Calculated properties

Formula  Symmetry  Functional  Result
Hg₂SnF₆  C2/m  DFT-PBE  density 5.68 g/cm³; energy above competing phases -49 meV/atom; cohesive energy 3.07 eV/atom
GdNiIr4  Pmmm  DFT-r2SCAN  density 16.45 g/cm³; energy above competing phases 37 meV/atom; cohesive energy 6.57 eV/atom; states at Fermi level 0.89 per eV per atom
LiMn₂ScO₄  Cmmm  r²SCAN+U  density 4.41 g/cm³; energy above competing phases 33 meV/atom
Ba3MoB2O9  Cm  DFT-r2SCAN  density 5.25 g/cm³; energy above competing phases 37 meV/atom; cohesive energy 6.16 eV/atom
MnZn  Pmma  DFT-r2SCAN  density 7.09 g/cm³; cohesive energy 2.46 eV/atom; states at Fermi level 0.33 per eV per atom
Mn2FeOF5  Pmn21  r²SCAN+U  density 4.14 g/cm³; energy above competing phases 7 meV/atom
PdAlSn  F4̄3m  DFT-r2SCAN  density 7.16 g/cm³; energy above competing phases 128 meV/atom; cohesive energy 4.14 eV/atom; states at Fermi level 0.31 per eV per atom
Li₂YCo₃O₈  R3̄m  DFT-r2SCAN  density 4.58 g/cm³; energy above competing phases 84 meV/atom; cohesive energy 5.03 eV/atom; states at Fermi level 0.22 per eV per atom